First-principles data

Calculations on the N_O-H complex near the amorphous Al₂O₃/bixbyite In₂O₃(001) interface (7.2 Å into the bixbyite In2O3 from interface 1) with HSE (remark: one site in one model; the defect moves or rebonds away from this site; an unsure charge correction; the passivant doesn't stay bonded at the defect; includes a wider rearrangement of the stack; its depth differs with its charge; not checked against measurements) yield a binding energy (positive if bound) relative to interstitial H 7.3 Å into the bixbyite In2O3 (Fermi level at mid-gap of bixbyite In2O3) of -0.02 eV.